Simulation summary

We ran transition-state theory on HSE06-D3(BJ)//r2SCAN+rVV10 on RuO4 adsorbed on α-cristobalite SiO<sub>2</sub>(101) surface with a single-silanol density of 4.9 nm⁻² (10 Pa gas pressure, 1.63 nm² cell) (remark: not checked against measurements) and found that its log10 of the equilibrium fractional coverage by the intact molecule, ignoring reactions (250 °C) is -7.4.

When trimethylaluminium adsorbed on a full inhibitor layer of butanethiol (bound by BuSH → C4H9* + S* + ½ H2; 2.7 per nm²) on W (110), bare (10 Pa gas pressure, 1.48 nm² cell) is calculated with transition-state theory on rev-vdW-DF2//r2SCAN+rVV10 (remark: not checked against measurements; with estimated vibrations), the log10 of the equilibrium fractional coverage by the intact molecule, ignoring reactions (250 °C) is -6.7.

We ran transition-state theory on rev-vdW-DF2//r2SCAN+rVV10 on HfCl4 adsorbed on a full inhibitor layer of HCOOH (bound by HCOOH → CHO2* + ½ H2; 7.6 per nm²), less one molecule per cell, on Ru (0001), bare (10 Pa gas pressure, 1.57 nm² cell) (remark: not checked against measurements; the inhibitors move aside, over an unknown barrier; with estimated vibrations) and found that its log10 of the equilibrium fractional coverage by the intact molecule, ignoring reactions (250 °C) is 0.0.

We ran transition-state theory on r2SCAN+rVV10 on (cyclopentadienyl)tris(dimethylamido)hafnium adsorbed on a full inhibitor layer of 2,2,6,6-tetramethyl-3,5-heptanedione (enol) (bound by Hthd → C11H19O2* + ½ H2; 1.3 per nm²), less one molecule per cell, on bare Cu(111) (1.48 nm² cell, gas at 10 Pa) (remark: not checked against measurements; with estimated vibrations) and found that its log10 of the equilibrium fractional coverage by the intact molecule, ignoring reactions (250 °C) is -2.4.

We ran transition-state theory on optB88-vdW//r2SCAN+rVV10 on hexafluoroacetylacetone (enol) adsorbed on a-HfO<sub>2</sub> (6.7 OH/nm²) (10 Pa gas pressure, 1.19 nm² cell) (remark: not checked against measurements; one patch of a glass that a learned potential made) and found that its log10 of the equilibrium fractional coverage by the intact molecule, ignoring reactions (250 °C) is -3.0.

When dicarbonyl(methylcyclopentadienyl)(nitrosyl)molybdenum adsorbed on a full inhibitor layer of bis(dimethylamino)dimethylsilane (bound by SiMe2(NMe2)2 + H* → SiC4H12N* + C2H7N; 1.8 per nm²) on a-Al<sub>2</sub>O<sub>3</sub> (7.2 OH/nm²) (10 Pa gas pressure, 1.11 nm² cell) is calculated with transition-state theory on r2SCAN+rVV10 (remark: not checked against measurements; one patch of a glass that a learned potential made; the slab has a lower form; with estimated vibrations), the log10 of the equilibrium fractional coverage by the intact molecule, ignoring reactions (250 °C) is -8.6.

We ran transition-state theory on ωB97M-V//r2SCAN+rVV10 on MoO2Cl2 adsorbed on a full inhibitor layer of CF3COOH (bound by CF3COOH + NH2* → C2O2F3* + NH3; 3.4 per nm²) on amorphous Si3N4 with 4.3 NH2 and 4.3 NH per nm² (1.16 nm² cell, gas at 10 Pa) (remark: not checked against measurements; one patch of a glass that a learned potential made; the slab has a lower form; with estimated vibrations) and found that its log10 of the equilibrium fractional coverage by the intact molecule, ignoring reactions (400 °C) is -7.5.

When aniline adsorbed on (2×1) oxygen-covered Mo(110) surface (½ ML in threefold sites) (10 Pa gas pressure, 1.12 nm² cell) is calculated with transition-state theory on r2SCAN+rVV10 (remark: not checked against measurements), the log10 of the equilibrium fractional coverage by the intact molecule, ignoring reactions (250 °C) is -1.5.